First-principles data

| crystal | symmetry | theory | remark | total magnetic moment per atom [Bohr magnetons per atom] |
|---|---|---|---|---|
| NiCoTe3 | P2/m | r²SCAN+rVV10 | - | 0.00 |
| rhombohedral GaHfN | R3̄m | r2SCAN | - | 0.00 |
| Ta3Ni2Ga | P-3m1 | r2SCAN | - | 0.00 |
| cubic Zn₂Co₃IrS₈ | P4̄3m | r2SCAN | - | 0.00 |
| Zr2Ge | I4/mcm | r2SCAN | - | 0.00 |
| monoclinic Y₂NiSiO₆ | P2₁ | r²SCAN+U | - | 0.00 |
| tetragonal GdSc₄Fe₅ | P4/m | r2SCAN | - | 0.04 |
| monoclinic SnNbO₃F | P2₁/c | HSE06 | - | 0.00 |
| monoclinic Pt₁₂(BF₄)(PO₄)(SO₄)₁₀ | P2 | r2SCAN | - | 0.00 |
| Ag2Zn2SiO5 | P21/c | r2SCAN | - | 0.00 |
| Rh2WO7 | Pmm2 | r²SCAN+rVV10 | the magnetic order is undecided | 0.00 |
| triclinic (NH₄)₃NaLiAl₇TiF₃₀ | P1 | HSE06 | - | 0.00 |